CsRbCaCl4 (I4mm), -1.2% biaxial strain in the (001) plane
functional: PBEsol
E(ε) − E(0): 1.450 meV atom⁻¹
mean in-plane stress (negative in compression): -0.595 GPa